## α-cristobalite SiO2(101) with 4.9 single silanols per nm², etch step (*NH)SiF2(CH3) + H2O(g) → *NH2 + SiF2(CH3)(OH)(g) (H2O breaking the last Si-N back bond), 1.63 nm² cell
r2SCAN+rVV10 results
highest occupied level of the slab (after the step, with any gaseous product gone, relative to vacuum): -7.45 eV
lowest unoccupied level of the slab (after the step, with any gaseous product gone, relative to vacuum): -1.41 eV
change in the cell's outward dipole (after the step, with any gaseous product gone, from the surface before the step): -0.18 e Å

## β-Si3N4(0001) (NH2: 6.0/nm², NH: 6.0/nm²), reaction N-Zr(C5H5)(NMe2)2* + NH3 + NH3 → N-Zr(C5H5)(NH2)(NMe2)* + HNMe2 + NH3 (co-reactant's ligand exchange; following N-H* + ZrCp(NMe2)3 → N-Zr(C5H5)(NMe2)2* + HNMe2; the grafted Zr is bonded to one NH of the surface), periodic cell with a 1.50 nm² cross section
r2SCAN+rVV10 results
highest occupied level of the slab (before the step, relative to vacuum): -4.34 eV
lowest unoccupied level of the slab (before the step, relative to vacuum): -0.77 eV
change in the cell's outward dipole (at the transition state, from the surface before the step): -0.28 e Å
Hirshfeld charge of the reacting Zr atom (at the transition state): 0.94 e

## Si0.5Ge0.5(100)-p(2×2) buckled-dimer surface, no adsorbates, etch step XeF2(g) → F (on 1 Si) + XeF (on 1 Ge) (XeF2 breaking its Xe-F bond), periodic slab with a lateral area of 1.22 nm²
r2SCAN+rVV10 results
remark: its k-points omit Γ, so the gap may be too wide; one random arrangement of the alloy
highest occupied level of the slab (before the step, relative to vacuum): -5.29 eV
lowest unoccupied level of the slab (before the step, relative to vacuum): -4.72 eV

## bare a-Al2O3, etch step *AlF + HF(g) → *AlF-F + H (on 1 O) (HF splitting its H-F bond; once the site has reacted with 1 HF), at a site with one Al that starts bonded to F at 1.66, O at 1.71, O at 1.79 and O at 1.83 Å, 1.11 nm² cell
r2SCAN+rVV10 results
remark: one patch of a glass that a learned potential made
highest occupied level of the slab (before the step, relative to vacuum): -7.47 eV
lowest unoccupied level of the slab (before the step, relative to vacuum): -3.07 eV
change in the cell's outward dipole (at the transition state, from the surface before the step): -0.27 e Å